Simulation summary

crystal & theory & remark & result \\
\hline
SnSe₂(0001) covered by Bi₃Se₄(0001) & r2SCAN+rVV10 & this method failed a lab check: work of separation & work of separation W_sep 0.23 J/m² \\
Ni(001) on Ta-ended TaN(0001) (ε-TaN structure) & r2SCAN+rVV10 & - & work of separation W_sep 5.65 J/m²; W_adh (upper limit 2 × metal surface energy) 5.65 J/m²; wetting angle θ 20 degrees; interfacial distance 1.82 Å \\